Computed values

At the hybrid DFT (HSE06) level, Se4Sn2Zr in C2/m shows a calculated lowest direct bandgap of 1.19 eV.